Simulation summary

| formula | system | theory | remark | result |
|---|---|---|---|---|
| hydroxylated α-cristobalite SiO2(101) (single silanols, 4.9 OH/nm²) | Al atom (bonded to 3 O, and to O of the surface) of intact adsorbed Al(OiPr)3, θ = 0.61 nm⁻² | PBEsol ΔSCF on r2SCAN+rVV10 geometries | not checked against measurements | core-level Al 2p3/2 binding-energy shift (relative to Al bonded to 3 O in gaseous Al(OiPr)3) -0.40 eV |
| dissociation of adsorbed Al(N(CH3)3) into Al* and N(CH3)3* on Ni(111) | - | rev-vdW-DF2 | this method puts whole depositions too far uphill | energy of reaction with all species adsorbed separately 0.33 eV |
| disordered RuO2 layer on Ru(0001), with 3.8 OH per nm² (a model of ruthenium's native oxide) | reaction O-H* + HfCl4 → O-HfCl3* + HCl, 1.57 nm² cell, gas at 10 Pa | transition-state theory on rev-vdW-DF2//r2SCAN+rVV10 | this method missed its lab check on sticking probabilities; a structure isn't fully relaxed; includes a change of the surface's moments; its electronic state is in doubt; one patch of a glass that a learned potential made; with estimated vibrations | Arrhenius parameter E_a for the rate constant from the adsorbed state at 250 °C 0.95 eV; lg(k/s⁻¹) for the reaction starting from the adsorbed state, 250 °C 2.7 |
| low-density a-InGaZnO4 model with ρ = 5.53 g·cm⁻³ | 24 In atoms, defect-free, melt-quenched sample 3 | HSE06 on r2SCAN geometries | such values missed their lab check, which had only other elements; a learned potential made the glass | average magnitude of the ¹¹⁵In quadrupole coupling constant C_Q over all In atoms 198 MHz; average absolute nuclear quadrupole coupling constant (C_Q) of ¹¹⁵In for the 9 sites with 5-fold oxygen coordination 229 MHz; average absolute nuclear quadrupole coupling constant (C_Q) of ¹¹⁵In for the 13 sites with 6-fold oxygen coordination 180 MHz |
| one Pd adatom on free-standing monolayer 1T-PtSe2 with one Pt vacancy | - | rev-vdW-DF2 on r2SCAN+rVV10 geometries | not checked against measurements; may not be converged; a trap on the path costs more to leave; the highest hop lies on one face, not in the crossing | crossing barrier from the upper face to the lower face, with the landed adatom as initial state 0.20 eV; activation energy for passing through the sheet from below, starting from the landing site 1.82 eV |
| theta-Al2O3 | vacant aluminum site, charge -2, spin 1/2, on the Al site with 4 O at a mean 1.77 Å, about Cs symmetry, nucleus: Al with 6 O at 1.80 to 2.09 Å, part of the defect, 6.34 Å from the atom with the most spin | r2SCAN on HSE06 geometries | the isotropic part lacks core polarization | isotropic component of the aluminum-27 hyperfine interaction -0.16 MHz; axial hyperfine coupling constant b of ²⁷Al with A∥ = a + 2b 0.07 MHz |
| bare, unpassivated (110) NiAl | Zr atom (bonded to 4 Cl, and to Ni of the surface) of intact adsorbed ZrCl4, θ = 1.08 nm⁻² | PBEsol ΔSCF on r2SCAN+rVV10 geometries | its lab check passed, but had no case like this; its calibration, in a metal, may not carry over; less sure for a transition metal in a compound | Zr 3d5/2 XPS peak position on a Fermi-referenced binding-energy scale calibrated with one measured line 180.41 eV |
| amorphous indium gallium zinc oxide with an atomic ratio of In:Ga:Zn = 1:3:6 | O vacancy (charge +1; the missing O was bonded to 1 In, 1 Ga and 2 Zn; nearest metals Ga at 1.8 Å, In at 2.0 Å, Zn at 2.1 Å, Zn at 2.1 Å and Zn at 3.5 Å) | HSE06 | not checked against measurements; a learned potential made the glass | energy of charge state q minus the mean energy of states q−1 and q+1 (q is never stable when positive) 0.75 eV |
| gas-phase reaction RuF2(CO)2⁻ → RuF(CO)2⁻ + F | - | ωB97M-V//ωB97X-D3(BJ) | not checked against measurements; unsure, as CCSD(T) disagrees | 0 K dissociation energy 4.19 eV |
| initially bare monoclinic HfO2(-111), after adsorbing 6.9 HBr per nm² | 1.31 nm² cell | rev-vdW-DF2//r2SCAN+rVV10 | a rebuilt layer, which a real surface needn't reach | vacuum-level shift ΔE_vac from the unmodified surface, with the slab-interior potential as reference 1.06 eV |
| Ta-site W in amorphous TaC | mean of the per-site values | r²SCAN | not checked against measurements; a learned potential made the glass; sites were chosen for an easy hop of the host's atom | vacancy binding energy, E_b, with a neighbouring Ta vacancy (positive if attractive) -0.14 eV; migration energy for exchange with a neighbouring Ta vacancy 1.60 eV; excess activation energy of vacancy-mediated hopping over Ta's own (hop barrier difference less vacancy binding) 0.31 eV |
| amorphous In-Ga-Zn oxide (In:Ga:Zn = 1:1:4) | Zn atom (bonded to 5 O at 1.94 to 2.23 Å), defect-free, quenched sample 3 | r²SCAN | such values missed their lab check; a learned potential made the glass | ⁶⁷Zn C_Q 14.6 MHz; quadrupolar asymmetry parameter η_Q 0.61 |
| Si–O bond-breaking step in the wet etching of SiO2 (modeled by the Si(OH)2F-OSiH3 cluster) by aqueous HO2⁻ with retention of the etchant's O–O bond | 3 extra explicit H2O, [etchant] = 1 M, associative pathway | PBE0-D3(BJ)/SMD//B3LYP-D4 | this method missed its lab check; the change with temperature is unreliable | lg(k/s⁻¹) per bond from Eyring theory at 80 °C and c(etchant) = 1 mol/L 2.6 |
| Zn + Mo system (two neutral atoms in free space) | lowest state identified, spin-unrestricted SCF | scalar-relativistic r2SCAN | - | expectation value of the S² operator with the atoms 2.2 Å apart 12.01; expectation value of the S² operator with the atoms 2.4 Å apart 12.02; expectation value of the S² operator with the atoms 2.6 Å apart 12.02 |
| I-atom loss on electron ionization of gaseous VI4 (products: VI3⁺ + I + 2 e⁻) | - | PBE0-D3(BJ)//ωB97X-D3(BJ) | not checked against measurements; includes a large, rough spin-orbit shift | thermochemical threshold at 0 K 10.23 eV |
| loss of H⁺ and 2 H2O from [ZrF3(OH)(H2O)4] to form [ZrF3(OH)2(H2O)]⁻ in water | - | LC-ωPBE-D3(BJ)/SMD//B3LYP-D4 with no outer waters and a literature proton hydration energy | the same calculation in ωB97M-V/SMD missed its lab check; the method's mean absolute error on like measurements is 4.1 log units | pKa value at 25 °C -0.1 |
| Σ21 (111) twist grain boundary in rock-salt MgO | - | r²SCAN | - | largest interstitial void radius, measured to the nearest nucleus 1.94 Å |
| the fifth transition state in the aqueous cleavage of the Si-N bond of SiF3-N(SiH3)2 (a cluster model of silicon nitride) by water (helped by H2SO4) | 3 further explicit waters, etchant at 1 mol/L, its parts already together, associative path; at this point: Si-N breaks | B3LYP-D4/C-PCM | - | distance between the central Si and the leaving N 2.581 Å; magnitude of the imaginary wavenumber 86 1/cm |
| gaseous InH2(NMe2)⁻ | doublet, anion of: (dimethylamido)dihydridoindium | ωB97X-D3(BJ) | - | zero-point vibrational energy (ZPVE) 2.474 eV |
| amorphous indium zinc oxide with an atomic In:Zn ratio of 1:2 | In atom (neighbours O at 2.07, 2.12, 2.14, 2.19 and 2.24 Å; nearest metal Zn at 3.04 Å; 3.31 Å from the defect) at interstitial H (charge 0; as H on metal; nearest metals Zn at 1.7 Å, Zn at 1.8 Å, Zn at 2.5 Å, Zn at 3.1 Å and In at 3.3 Å) | r²SCAN | a learned potential made the glass; the structure isn't a minimum in HSE06; this form is never the stable one in HSE06 | s-like net spin within the atom's PAW radius -0.002 electrons; p spin population ρ_p inside the atom's PAW sphere -0.002 electrons; d contribution to the atomic spin moment inside the PAW sphere 0.000 electrons |
| polar o-ZrO2 with 6.25% of the cations replaced by Er and 1.56% of the O sites left vacant as compensation | (111)-oriented film, ε = 0% (biaxial), one Zr30Er2O63 special quasirandom structure, monodomain, x1 along the long cell axis, x3 along P referenced to fluorite | PBEsol | not checked against measurements | C11 349 GPa; C22 364 GPa; C33 361 GPa; C23 125 GPa; C13 113 GPa; C12 144 GPa |
| reaction Ti(CH3)2Cp2* → Ti(cyclo[CCHCHCHCH])(CH3)2(Cp)* + H* on Si-terminated C54-TiSi2(111) precovered with 17.6 Ti per nm² | in-plane cell area 1.82 nm² | harmonic transition-state theory on RPBE//rev-vdW-DF2 | the program warned about an electronic state; the barrier may be too low, as DFT didn't follow the whole path; may be too fast, as any rise to the separated fragments isn't counted | log10 of the reactive sticking coefficient at 300 °C 0.0 |
| Cl-passivated Si(110) | reaction AsH3(g) + Cl* → AsH2* + HCl(g) (exchange with a surface group; the two bonds swap partners) at a surface Si atom, in-plane supercell area of 1.25 nm² | r2SCAN+rVV10 | includes the strain of a crowded layer; its k-points omit Γ, so the gap may be too wide | highest occupied level of the slab relative to the vacuum level before the reaction -6.43 eV; vacuum-referenced LUMO level of the slab prior to the reaction -4.37 eV |
| the gas-phase reaction Hf(MeCp)2(CH3)2 + Si(NH2)4 → Hf(MeCp)2(CH3)(NH2) + Si(CH3)(NH2)3 | second reactant: a molecular model of an amino group; surface modeled: silicon nitride | ωB97M-V//ωB97X-D3(BJ) | another of the model's groups binds in the highest saddle, which may lie too low | Eckart tunnelling factor κ at 100 °C for the highest TS 1; Eckart tunnelling factor κ at 200 °C for the highest TS 1; Eckart tunnelling factor κ at 300 °C for the highest TS 1; Eckart tunnelling factor κ at 400 °C for the highest TS 1 |
| O-vacancy defect near the Hf0.5Zr0.5O2(100) (orthorhombic)/SiO2 (amorphous) interface | 1.9 Å from interface 1 in a-SiO2, coordinated by 2 Si | HSE06 | one site in one model; the defect moves or rebonds away from this site; a nearby site is lower; a lower state of another sort isn't counted; not converged with the cell's size; this method missed its lab check | ε(+2/0) above the valence band of orthorhombic-phase Hf0.5Zr0.5O2 2.43 eV; transition level below conduction band of orthorhombic Hf0.5Zr0.5O2 (+2/0) 3.13 eV; Fermi level above the amorphous SiO2 VBM at which charge states +2 and 0 have equal formation energy 2.95 eV; CTL (+2/0) depth below the a-SiO2 CBM 4.52 eV |
| S_ads on the Se surface of free-standing monolayer 2H-MoSSe (Janus) | - | r2SCAN+rVV10 | such values missed their lab check | (0/−1) level relative to the valence band maximum 2.03 eV; (0/−1) level's depth below the conduction band minimum -0.36 eV; charge-state transition energy E(0/-1) on the absolute vacuum scale -3.85 eV |
| reaction Mo((CH3)3CN)2(N(CH3)2)2* → Mo(CH3C(CH2)(CH3)N)((CH3)3CN)(N(CH3)2)2* + H* on Mo/N-terminated β-Mo2N(001) | - | RPBE//rev-vdW-DF2 | this method puts whole depositions too far uphill | energy of reaction with all species adsorbed separately 0.02 eV |
| dissociative ionization of gaseous AlHI2 into AlI2 + H⁺ + 2 e⁻ by electron impact | - | ωB97M-V//ωB97X-D3(BJ) | not checked against measurements | thermochemical threshold at 0 K 16.88 eV |
| amorphous phase of Al2SiO5 | reaction Si-O + H2O → Si-OH + H-O of one molecule with one Si-O bond, average of 3 typical bonds | PBE0-D3(BJ) on r2SCAN+rVV10 geometries | barely checked against measurements; a learned potential made the glass; probably about 0.2 eV too low, to judge by coupled cluster on molecules; the search is unsure in glasses with a metal; at some sites the attacked bond doesn't fully break; includes the molecule's move from another atom, where it may react more easily; at some sites a higher saddle may lie on the way | activation energy E_a from the lowest-energy pre-reaction state at the bond 2.35 eV |
| O-site F in amorphous In-Zn mixed oxide ([In]:[Zn] = 2:1) | n-type limit (E_F at the CBM), ½F2 and ½O2 reservoirs, O site with pre-defect bonds In–O 2.11, 2.14, 2.16 Å and Zn–O 2.39 Å | HSE06 | a learned potential made the glass; not checked against measurements; one site in one model; includes a lasting rearrangement of the glass | formation energy in charge state -1 0.07 eV |
| wet-chemical oxidation of SiGe by aqueous H2O2 as modeled at the Ge-Ge bond of the GeH(SiH3)2-GeH3 cluster | etchant conc. 1 M, single-step oxidation, 3 added explicit H₂O | ωB97M-V/SMD//B3LYP-D4 | this method missed its lab check | G_rel of the reactant complex (RC) at 25 °C, with the infinitely separated reactants set to zero 29.2 kJ mol⁻¹; free energy of the product complex with respect to the isolated reactants at 25 °C -316.7 kJ mol⁻¹ |
| bare, unpassivated (100) TiN | surface Ti atom (bonded to 5 N, and to 2 C of the adsorbate; 0.1 Å below the adsorbate-free surface's top heavy atom; one of 2 alike) beside intact adsorbed pyridine, θ = 0.86 nm⁻² | PBEsol ΔSCF on r2SCAN+rVV10 geometries | its lab check passed, but had no case like this; its calibration, in a metal, may not carry over | Ti 2p3/2 XPS peak position on a Fermi-referenced binding-energy scale calibrated with one measured line 454.84 eV |